Ta3W3Si2Ge (space group P-62m, No. 189); PET-OMat-S (machine-learned potential); elastic modulus C44 131.7 GPa; largest normal-mode wavenumber at the simulation cell's Brillouin-zone center 380.1 cm⁻¹; ΔE_mix vs. P-62m TaWSi and P-62m TaWGe 51.93 meV per atom; isotropic Poisson ratio (VRH) 0.297; v_L (polycrystal) 5.105 km/s; polycrystalline shear wave velocity 2.744 km/s
Mg2ScGe (space group P4/mmm), neutral Mg-on-Ge antisite, 32-atom cell; TM; density of states N(E) averaged over approximately E_F ± 0.4 eV 0.399 states/eV per atom
Cu4Te2S (space group P2_1/m, No. 11), neutral interstitial N (N_i), 28-atom supercell; PBEsol; density of states N(E) averaged over approximately E_F ± 0.4 eV 0.450 states/eV per atom
barium nickel iridium arsenide (BaNiIrAs2) (space group F222, No. 22); PET-OMat-S (machine-learned potential); V/N 21.3 Å³ per atom